r²SCAN + SOC predicts that chromium gallium carbide (Cr2GaC) (space group R-3m, #166) has an orbital contribution to the Cr magnetic moment with spins oriented along the c axis of -0.010 Bohr magnetons, an orbital contribution to the Ga magnetic moment with spins oriented along the c axis of -0.002 Bohr magnetons, a Cr orbital moment for magnetization along the a axis of -0.011 Bohr magnetons and a Ga orbital moment for magnetization along the a axis of 0.000 Bohr magnetons.

r²SCAN gives barium indium nitride (Ba6In5N) (space group R-3c, #167) a minimum Ba–N interatomic distance of 2.78 angstrom and a shortest In–In distance of 3.06 angstrom.

HSE06 + SOC gives the InGaN (In fraction 0.1875)/AlGaN (Al fraction 0.25) interface grown on GaN(0001) (remark: this method failed a lab check: barrier for holes) a VBO (In0.1875Ga0.8125N relative to Al0.25Ga0.75N) of 0.374 eV.

r²SCAN + SOC predicts that NaCl-type MnN has an orbital contribution to the Mn magnetic moment with spins oriented along the c axis of -0.002 Bohr magnetons, an orbital contribution to the N magnetic moment with spins oriented along the c axis of 0.005 Bohr magnetons and a Mn orbital moment for magnetization along the a axis of -0.006 Bohr magnetons.

r²SCAN+rVV10 shifted to the HSE06 gap gives C16H20MnN8O6 (space group P-1, #2) an optical absorption edge at 10 μm⁻¹ (direct transitions only) of 5.00 eV.

r²SCAN predicts that NaYS2O8 (space group P2_1/m, #11) (at 300 K) has an a-axis phonon thermal conductivity κph of 2.6 W/m·K.

r²SCAN gives Na4U3NpN8 (space group R-3m) an energy above the convex hull of 7 meV/atom.

r²SCAN + SOC predicts that intermetallic Fe2Ni8Pd (space group C2/m, #12) has an orbital moment μL of Fe for b-axis magnetisation of 0.054 Bohr magnetons, an orbital moment μL of Pd for b-axis magnetisation of 0.025 Bohr magnetons, an orbital moment μL of Fe for spins parallel to [−0.52 0 1] of 0.055 Bohr magnetons and an orbital moment μL of Pd for spins parallel to [−0.52 0 1] of 0.022 Bohr magnetons.

r²SCAN+rVV10 shifted to the HSE06 gap predicts that LiSc2I6 (space group P-1) has an optical constant n at 589 nm of 1.52.

r²SCAN+U gives SrCrAsO6 (space group P312) a u_rms,∥c(O, 298 K) of 0.091 angstrom and an rms displacement of O perpendicular to c at 298 K of 0.086 angstrom.

r²SCAN predicts that iridium-193 Mössbauer spectra of intermetallic LaHfNbIr2 (space group I-4m2, #119) has a quadrupolar splitting for Ir of -3.65 mm/s, an EFG Vzz (Ir) of -23.4 ×10²¹ V/m² and a ηQ(Ir) of 0.24.

r²SCAN + SOC predicts that La4CoIn3 (space group P4/mmm) has a magnetic anisotropy energy density of -0.24 MJ/m³ and a MAE of -0.35 meV per magnetic atom.

r²SCAN predicts that LaP5O14 (space group P21/c) (at 300 K) has a median τ of heat-carrying phonons along the κ_max direction of 1.9 ps.

r²SCAN predicts that iridium-193 Mössbauer spectra of intermetallic V2Ni5Ir2 (space group P-1, #2) has a quadrupolar splitting for Ir of 1.38 mm/s, an EFG Vzz (Ir) of 7.78 ×10²¹ V/m² and a ηQ(Ir) of 0.99.

r²SCAN predicts that calcium europium gold germanide (CaEuAu2Ge2) (space group Imm2, #44) has a ηQ(Eu) of 0.06.

GW (G₀W₀@HSE06) gives bismuth copper sulfide (BiCuS) (space group P1, #1) a calculated VBM–CBM gap of 0.18 eV.

r²SCAN with HSE06 band edges gives interstitial K in KZr(HPO4)(PO4) (space group P2/c) (in the growth that favours it most) (remark: further charges may be stable) a midgap formation energy of 0.61 eV.

r²SCAN + SOC predicts that intermetallic VCrPd (space group P4/nmm, #129) has an orbital contribution to the Cr magnetic moment with spins oriented along the c axis of -0.012 Bohr magnetons and a Cr orbital moment for magnetization along the a axis of -0.010 Bohr magnetons.

r²SCAN gives CsNaBiF6 (space group P-31c) an electron density-of-states effective mass of 9.6 m₀, a Nc at 300 K of 7.4e+20 cm⁻³, a hole effective mass mh* of 24 m₀, an effective hole mass for density of states calculations of 16 m₀ and a Nv at 300 K of 1.6e+21 cm⁻³.

r²SCAN + SOC predicts that barium nickel rhodium silicide (Ba2NiRhSi2) (space group P-4m2, #115) has an orbital contribution to the Ni magnetic moment with spins oriented along the c axis of 0.014 Bohr magnetons.

r²SCAN gives lead magnesium iridium oxide (Pb2MgIrO6) (space group P2_1/c, #14) an EFG Vzz (Ir) of 2.22 ×10²¹ V/m², a ηQ(Ir) of 0.92, an abs(CQ) for Ir of 43.9 MHz and a max. NQR freq. (Ir) of 24.8 MHz.

r²SCAN with HSE06 band edges predicts that Co on In's site in SrIn2O4 (space group Pnma) (site 4c at 0.08 0.25 0.89) (remark: further charges may be stable) has an emission FWHM at 300 K for hole capture in charge state 0 of 0.48 eV.

HSE06 predicts that RbOsV2O8 (space group P-1) has a calculated VBM–CBM gap of 1.97 eV.

r²SCAN gives lithium copper neptunium selenide (Li2CuNpSe4) (space group P2/m, #10) a net spin moment of 0.26 Bohr magnetons per atom.

r²SCAN predicts that barium bismuth iridium oxide (Ba2BiIrO6) (space group P-1, #2) has an EFG Vzz (Ir) of -31.5 ×10²¹ V/m², a ηQ(Ir) of 0.30, an abs(CQ) for Ir of 622 MHz and a max. NQR freq. (Ir) of 316 MHz.

r²SCAN predicts that gold-197 Mössbauer spectra of ordered AuIn0.5Al0.5 (space group R-3m, #166) has a quadrupolar splitting for Au of -1.68 mm/s, an EFG Vzz (Au) of -15.8 ×10²¹ V/m² and a ηQ(Au) of 0.00.

r²SCAN + SOC predicts that nickel platinum antimonide (Ni5Pt6Sb) (space group Immm, #71) has a magnetic anisotropy energy density of 1.79 MJ/m³, a MAE of 0.37 meV per magnetic atom, a magnetocrystalline anisotropy field μ₀H_A of 11 T, a magnetic hardness parameter of 3.79 and a theoretical limit of the magnetic energy product (BH)_max of 31 kJ/m³.

r²SCAN predicts that yttrium platinum aluminum silicide (Y2Pt4Al3Si) (space group P-4m2, #115) has an EFG Vzz (Si) of -0.51 ×10²¹ V/m².

r²SCAN+rVV10 predicts that the MoS2 monolayer/IrTe2 interface has an unrelaxed W_sep of 0.342 J m-2, a sheet-to-surface distance of 3.306 angstrom and a shift of the vacuum level caused by the 2D overlayer of -0.005 eV.

r²SCAN gives gold-197 Mössbauer spectra of intermetallic PtAu2Sn6 (space group P-31m, #162) a quadrupolar splitting for Au of -0.41 mm/s, an EFG Vzz (Au) of -3.90 ×10²¹ V/m² and a ηQ(Au) of 0.00.

GW (G₀W₀@r²SCAN) predicts that CdZn2O3 (space group Cc) has a calculated VBM–CBM gap of 1.96 eV.

r²SCAN gives Ti4MnCo (space group P4/mmm) a number of electrons outside the atoms per formula unit of 0.27.